Computed values

At the GGA-PBE level, KRuO3 in #148 shows a net magnetisation μ0M calculated with the PBE functional of 0.00 T.
At the GGA-PBE level, Na4FeBi4As in #139 shows a net magnetisation μ0M calculated with the PBE functional of 0.06 T.
At the GGA-PBE level, Mn3FeSb4 in #64 shows a net magnetisation μ0M calculated with the PBE functional of 0.85 T.
At the GGA-PBE level, Ca2FeClF6 in #123 shows a net magnetisation μ0M calculated with the PBE functional of 0.00 T.
At the GGA-PBE level, Tl2TcF6 in #164 shows a net magnetisation μ0M calculated with the PBE functional of 0.00 T.
According to GGA-PBE, KMnWF6 in R3 has a net magnetisation μ0M calculated with the PBE functional of 0.16 T.